Simulation summary

We ran DFT-HSE06 on Hg on the Ag site in rhombohedral CsRb2Ag3Bi2 (R-3m) (substitution level 1/12) (remark: doubtful: differences from other cells or methods may come from unequal k-meshes, smearings or other settings) and found that its calculated largest eigenvalue gap in the neighborhood of the Fermi level is 1.360 eV.